First-principles data

Q: What does HSE06 give for Ge on Si's site next to a vacancy of Si in beta-Si3N4 (space group P63/m) (charge -1, spin 1/2, about C1 symmetry, nucleus: N with 3 Si at 1.74 to 1.75 Å, 2.6 Å from the atom with the most spin)?
A: The principal ¹⁴N hyperfine value (smallest in size) is 6.08 MHz, the principal ¹⁴N hyperfine value (middle in size) is 6.16 MHz, the principal ¹⁴N hyperfine value (largest in size) is 21.7 MHz and the core-polarization part of the isotropic ¹⁴N hyperfine coupling is -4.93 MHz.

Task: estimate the HSE06 result for Mn on Ga's site in wurtzite GaN (space group P63mc) (charge -1, spin 5/2, about C3v symmetry, nucleus: N with 3 Ga at 1.90 to 1.91 Å and 1 Mn at 2.08 Å, 2.08 Å from the atom with the most spin).
Answer: principal ¹⁴N hyperfine value (smallest in size) 0.88 MHz, principal ¹⁴N hyperfine value (middle in size) 0.88 MHz, principal ¹⁴N hyperfine value (largest in size) 1.81 MHz and core-polarization part of the isotropic ¹⁴N hyperfine coupling -0.25 MHz

Task: estimate the HSE06 result for Al_Si in orthorhombic disilicon dinitride oxide (space group Cmc21, #36) (charge 0, spin 1/2, about C1 symmetry, nucleus: N with 3 Si at 1.71 to 1.73 Å, 2.77 Å from the atom with the most spin).
Answer: principal ¹⁴N hyperfine value (smallest in size) -1.00 MHz, principal ¹⁴N hyperfine value (middle in size) -1.19 MHz, principal ¹⁴N hyperfine value (largest in size) 5.53 MHz and core-polarization part of the isotropic ¹⁴N hyperfine coupling -2.11 MHz